Calculated properties

indium gallium oxide (amorphous, 2 In per 1 Ga), In atom (neighbours O at 2.11, 2.17, 2.23, 2.26, 2.38 and 2.61 Å; H at 1.86 Å; nearest metal Ga at 3.00 Å; 1.86 Å from the defect) at an O vacancy with one H 2.6 Å away (charge -1; as H on metal; the missing O was bonded to 2 In and 1 Ga; the metals nearest to the vacant site are In at 1.4 Å, In at 1.9 Å, Ga at 2.2 Å, In at 3.4 Å and In at 3.4 Å)
functional: HSE06 ΔSCF on r2SCAN geometries
remark: not checked against measurements; a learned potential made the glass; metals trap two of the electrons, and in HSE06 such forms are almost never as stable as charge +1; without the cell's charged background, about 0.2 eV higher per unit of positive charge
core-level In 3d binding-energy shift (relative to its element's mean in the defect-free film): -0.46 eV

amorphous phase of InGaZnO<sub>4</sub> (270 K/ps quench), In atom (with a share of the trapped electrons; neighbours O at 2.10, 2.13, 2.26 and 2.47 Å; nearest metal In at 2.75 Å; 2.95 Å from the defect) at interstitial H (charge -1; as a hydroxyl; nearest metals Zn at 2.3 Å, Zn at 2.4 Å, In at 3.0 Å, Ga at 3.0 Å and In at 3.0 Å)
functional: LAK ΔSCF on r2SCAN geometries
remark: not checked against measurements; a learned potential made the glass; metals trap two of the electrons, and in HSE06 such forms are almost never as stable as charge +1; without the cell's charged background, about 0.2 eV higher per unit of positive charge
core-level In 3d binding-energy shift (relative to its element's mean in the defect-free film): -0.41 eV

a-In–Ga–Zn–O with cation ratio In:Ga:Zn = 2:3:1, In atom (with a share of the trapped electrons; neighbours O at 2.12, 2.13, 2.15 and 2.16 Å; nearest metal In at 2.84 Å; 2.08 Å from the defect) at an O vacancy (charge 0; the missing O was bonded to 3 In; nearest metals In at 1.4 Å, In at 2.1 Å, In at 2.2 Å, Ga at 3.1 Å and Zn at 3.3 Å)
functional: HSE06 ΔSCF on r2SCAN geometries
remark: not checked against measurements; a learned potential made the glass
core-level In 3d binding-energy shift (relative to its element's mean in the defect-free film): -0.24 eV

indium zinc oxide (amorphous, 2 In per 1 Zn), In atom (with a share of the trapped electrons; neighbours O at 2.13, 2.15, 2.25 and 2.25 Å; nearest metal In at 2.81 Å; 1.94 Å from the defect) at an O vacancy holding one H (charge -1; as H on metal; the missing O was bonded to 3 In and 1 Zn; nearest metals In at 1.9 Å, In at 2.1 Å, In at 2.6 Å, Zn at 2.7 Å and In at 2.9 Å)
functional: HSE06 ΔSCF on r2SCAN geometries
remark: not checked against measurements; a learned potential made the glass; it may ionize in a larger cell; metals trap two of the electrons, and in HSE06 such forms are almost never as stable as charge +1; without the cell's charged background, about 0.2 eV higher per unit of positive charge
core-level In 3d binding-energy shift (relative to its element's mean in the defect-free film): -0.24 eV